Al2SiSe (I-42d) / DFT (PBEsol) / volume 23.4 Å³/atom
Hf5ZrO2 (C2) / MACE-MPA-0 (machine-learned potential) / volume 17.3 Å³/atom
ScZrSnC (P-6m2) / DFT (PBEsol) / volume 17.6 Å³/atom
Lu2Cu2SrPbSe6 (Amm2) / HISS / volume 23.7 Å³/atom